Computed values

Task: estimate the r2SCAN+rVV10//rev-vdW-DF2 result for the reaction H2* → 2 H* on Ru(0001) precovered with 1.3 dmpd per nm² (1.59 nm² cell, dmpd: 2,4-dimethylpentadienyl) (remark: not checked against measurements).
Answer: ΔE<sub>rxn</sub> (species adsorbed separately) -0.65 eV

Q: What does optB88-vdW//rev-vdW-DF2 give for the surface reaction MoCl<sub>4</sub>(ads) + BH<sub>2</sub>(ads) → MoCl<sub>3</sub>(ads) + BH<sub>2</sub>Cl(ads) on Mo(111) (remark: this method puts whole depositions too far uphill)?
A: The ΔE<sub>rxn</sub> (species adsorbed separately) is -0.96 eV.